compound	symmetry	system	theory	remark	result
PdV5	C2/m, monoclinic	-	PET-OMAD-S (machine-learned potential)	without LO-TO splitting	highest phonon wavenumber at q = 0 (without LO–TO splitting) 310 cm-1
AgCuLa2Ba2O8	Amm2, orthorhombic	-	MACE-MPA-0 (machine-learned potential)	-	formation energy -2.21 eV per atom
B3AlNP3	Amm2, orthorhombic	-	SevenNet-0 (machine-learned potential)	without LO-TO splitting	highest phonon wavenumber at q = 0 (without LO–TO splitting) 794 cm-1
CaZnSSe	P63mc	-	MACE-MPA-0 (machine-learned potential)	without LO-TO splitting	highest phonon wavenumber at q = 0 (without LO–TO splitting) 307 cm-1
ZrTe (zirconium monotelluride)	P6_3mc, hexagonal	-	PET-OMAD-S (machine-learned potential)	-	energy per atom referenced to the P-6m2 structure 642.6 meV per atom
SnCr	P2_12_12_1, orthorhombic	-	MACE-MPA-0 (machine-learned potential)	doubtful	formation energy 0.34 eV per atom
Ti3Mo3CN2	P31m	on the lattice of Zr3Ti3CN2	r²SCAN	-	DOS within ~0.2 eV of EF 0.430 states/eV per atom
LaPt3Ge	P4mm	-	PET-OMat-S (machine-learned potential)	-	c44 52.85 GPa; VRH Poisson's ratio 0.333; longitudinal wave speed cL in a polycrystal 3.795 km/s; speed of sound (shear waves, polycrystal) 1.900 km/s; θD from the mean sound velocity 234.9 K